YGa2AlN4 (space group P2/m) by DFT (LDA) (remark: doubtful) -> hole effective mass (harmonic mean over directions) 0.606 m₀
monoclinic TaSbSe5 (space group Pm) by MACE-MPA-0 (machine-learned potential) -> average volume per atom 38.2 Å3/atom
CdZnSeTe (space group P3m1) by DFT (LDA) -> average volume per atom 27.4 Å3/atom
orthorhombic In3Ga2AlP6 (space group C222) by DFT-PBEsol -> bulk modulus B 75 GPa